DFT results

A free-standing 0.92 nm diameter [100] nanowire of Ru2Al3 (I4/mmm) (15 atoms per repeat, as Al9Ru6) was studied in RPBE on rescaled r²SCAN geometries (remark: not checked against measurements), where its formation energy per atom relative to the parent bulk crystal at 0 K equals 0.822 eV/atom and its effective surface energy γ_eff at 0 K (excess energy per nominal area) equals 2.18 J/m^2.

A free-standing 0.47 nm diameter [100] nanowire of Al3Zr (I4/mmm) (D023 structure, 4 atoms per repeat, as Al3Zr) was studied in PBEsol on rescaled r²SCAN geometries (remark: not checked against measurements), where its formation energy per atom relative to the parent bulk crystal at 0 K equals 1.933 eV/atom and its effective surface energy γ_eff at 0 K (excess energy per nominal area) equals 2.12 J/m^2.

Within PBEsol on rescaled r²SCAN geometries, a free-standing 5.12 nm thick (111) film of Ir (Fm-3m) (23 atomic layers) (remark: not checked against measurements) is found to have a formation energy per atom relative to the parent bulk crystal at 0 K of 0.092 eV/atom and an effective surface energy γ_eff at 0 K (excess energy per nominal area) of 2.68 J/m^2.

A suspended 0.46 nm diameter [100]-oriented nanowire of cubic niobium (Im-3m, No. 229) (3 atoms per repeat) was studied in r2SCAN (remark: not checked against measurements; magnetic here, unlike the bulk, perhaps spuriously), where its formation energy per atom relative to the parent bulk crystal at 0 K equals 2.553 eV/atom and its effective surface energy γ_eff at 0 K (excess energy per nominal area) equals 2.56 J/m^2.